Calculations on PuS2 (P4/nmm) with r2SCAN yield a Pu spin moment magnitude (with SOC) of 4.47 Bohr magnetons.
Calculations on RbCrTe2 (R3m) with r²SCAN+rVV10 yield a Cr spin moment magnitude (with SOC) of 3.25 Bohr magnetons, a Te spin moment magnitude (with SOC) of 0.15 Bohr magnetons and a total spin magnetic moment with spin-orbit coupling of 3.01 μB per formula unit.
Calculations on Ca2ScPuN4 (P2/m) with r2SCAN yield a Pu spin moment magnitude (with SOC) of 2.64 Bohr magnetons.
Calculations on Ce3ThPu2N6 (C2/m) with r2SCAN yield a Ce spin moment magnitude (with SOC) of 0.54 Bohr magnetons and a Pu spin moment magnitude (with SOC) of 4.05 Bohr magnetons.
With r²SCAN+U+rVV10, we obtain for MnSn2O2Br2 (C2/m) a Mn spin moment magnitude (with SOC) of 4.14 Bohr magnetons.
Calculations on Pu2ICl3 (C2/m) with r²SCAN+rVV10 yield a Pu spin moment magnitude (with SOC) of 5.16 Bohr magnetons and a total spin magnetic moment with spin-orbit coupling of 11.72 μB per formula unit.
Calculations on BaIr (P63/mmc) with r²SCAN+rVV10 yield an Ir spin moment magnitude (with SOC) of 0.51 Bohr magnetons and a total spin magnetic moment with spin-orbit coupling of 0.86 μB per formula unit.
Calculations on Tl2AgCuCl5 (Cmc21) with r²SCAN+U+rVV10 yield a Cu spin moment magnitude (with SOC) of 0.28 Bohr magnetons.
With r2SCAN, we obtain for Sc3FeAu2 (P4/mmm) a Fe spin moment magnitude (with SOC) of 2.42 Bohr magnetons.
With r²SCAN+rVV10, we obtain for Cu2MnSnTe3S (Cm) a Mn spin moment magnitude (with SOC) of 4.12 Bohr magnetons.
With r2SCAN, we obtain for ThCoGe (Cmcm) a Co spin moment magnitude (with SOC) of 0.98 Bohr magnetons and a total spin magnetic moment with spin-orbit coupling of 0.79 μB per formula unit.
Calculations on AgPtF6 (P-1) with r2SCAN yield an Ag spin moment magnitude (with SOC) of 0.47 Bohr magnetons and a total spin magnetic moment with spin-orbit coupling of 0.95 μB per formula unit.
With r2SCAN, we obtain for TaCo4Al3 (I4/mmm) a Co spin moment magnitude (with SOC) of 0.77 Bohr magnetons and a total spin magnetic moment with spin-orbit coupling of 2.27 μB per formula unit.
Calculations on Rb4AmO4 (C2/m) with r²SCAN+rVV10 yield an Am spin moment magnitude (with SOC) of 3.97 Bohr magnetons.
Calculations on SrAm2Ti2O7 (I4/mmm) with r²SCAN+U yield an Am spin moment magnitude (with SOC) of 5.66 Bohr magnetons.
Calculations on V2PdPt9 (P4/mmm) with r2SCAN yield a V spin moment magnitude (with SOC) of 1.37 Bohr magnetons.